Computed values

With r2SCAN+rVV10, we obtain for amorphous indium gallium hafnium oxide (Ga/(In+Ga+Hf) = 0.23, Hf/(In+Ga+Hf) = 0.13) (remark: a learned potential made the glass) a density of 6.917 g/cm³, a Young's modulus of 114 GPa, a mean coordination of the cations of 5.50, a mean bond length of 2.101 Å and a formation energy of -2.11 eV/atom.